DFT results

GaAs, (110) slab, about 8 Å thick by LDA → computed band gap 1.00 eV
Pd$_{2}$Ga in #62, (001) surface plane, 3.9 Å film by PBEsol → ⟨d$_{NN}$⟩ 2.504 angstrom, geometric slab thickness excluding atomic radii 2.739 angstrom, minimum atomic pair distance r$_{min}$ 2.430 angstrom
rutile VO$_{2}$ in #136, (100) surface plane, 9.2 Å film by PBE → E$_{vac}$ − E$_{F}$ 5.80 eV; vs lab value: VO2 (P21/c): work function = 4.81 eV
Pt$_{3}$Se$_{4}$Te$_{2}$ in #156 by rev-vdW-DF2 → atomic volume 21.9 Å3/atom